Computed values

PtOF₂ in Pca2₁, 2D sheet, 2-layer by LDA -> VBM depth below vacuum 9.21 eV
Ba2Zr3O8 in C2/m, (110) surface, 5.7 Å film by HSE06 -> VBM depth below vacuum 5.93 eV
(010) Ga₂Al₃P₄As surface in Imm2, d_slab = 5.8 Å by rSCAN -> VBM depth below vacuum 5.79 eV
(100) GaAl₄PSb₄ surface in Imm2, d_slab = 8.5 Å by HSE06 -> VBM depth below vacuum 5.41 eV